Simulation summary

gaseous InHCl2⁺ (doublet, cation of: dichlorohydridoindium) was studied in ωB97X-D3(BJ), where its net atomic charge of indium in the Hirshfeld scheme equals 0.86 e, its net atomic charge of hydrogen in the Hirshfeld scheme equals 0.01 e, its Hirshfeld charge on each Cl atom equals 0.07 e, its net Hirshfeld spin population at the In site equals 0.01, its net Hirshfeld spin population at the H site equals 0.00 and its Hirshfeld spin population ρ$_{spin}$ of each Cl equals 0.50.
Within r²SCAN + Landauer transport, Mn impurity at the hcp Ru (10$\bar{1}$2)[1$\bar{2}$10] symmetric tilt GB (substitutional solute on the Ru site, 1.46 atoms nm⁻²) (remark: this method missed its lab check on pure metals' clean boundaries; what a magnetic solute adds depends strongly on the functional; the functionals differ on the solute's moment; may not be converged) is found to have a spin-up areal resistance of 1.07 fΩ m² and a spin-down channel area-specific resistance of 1.08 fΩ m².